{"compound": "tetragonal LiCuBr2", "space_group": "I41/amd, #141", "method": "HSE06", "calculated energy gap [eV]": 2.90}
{"compound": "hexagonal ThPd2Al3", "space_group": "P6/mmm, #191", "method": "r2SCAN", "volume [Å3/atom]": 18.1}
{"compound": "trigonal KAlMo2O8", "space_group": "P-3m1, #164", "method": "DD-r2SCANH with spin-orbit coupling", "calculated energy gap [eV]": 7.25}
{"compound": "monoclinic K3BS3", "space_group": "P21/c, #14", "method": "r2SCAN+rVV10", "E_form [eV atom⁻¹]": -1.24}
{"compound": "Heusler Pd2ZrSn", "system": "(110) facet", "method": "r2SCAN", "surface energy γ [J m⁻²]": 1.39}
{"compound": "CdI2-type RhTe2", "system": "(0001) facet", "method": "RPBE", "DFT-RPBE adsorption energy E_ads of C [eV]": 4.55, "CH3 adsorption energy (RPBE) [eV]": 1.05, "ΔE_C* − ΔE_CH3* from RPBE [eV]": 3.50}
{"compound": "GaSe, doped with 10^17.3 cm⁻³ Cd and 10^19.5 cm⁻³ Te, grown at 900 °C with anion share 0.85", "method": "VASP (PBEsol with hybrid band edges)", "remark": "in holes, at the solubility limit", "doping limit in cm⁻³ (log10)": 16.39}
{"compound": "trigonal Pt2In3", "space_group": "P-3m1, #164", "system": "compare: mixture", "method": "LDA against the same mixture", "formation energy with respect to competing phases (LDA) [meV/atom]": 1}